First-principles data

first transition state in the aqueous cleavage of the Ge-O bond of GeH(GeH3)2-OH (a cluster model of germanium) by water, 3 further explicit waters, in pure water, associative path; at this point: Ge-O forms and 2 H transfers
functional: B3LYP-D4/C-PCM
Ge-O bond distance (bond to the leaving group): 2.100 Å
magnitude of the imaginary frequency ν‡: 400 1/cm
incipient Ge–O bond length: 2.295 Å
entering group–reaction centre–leaving group angle: 168 degrees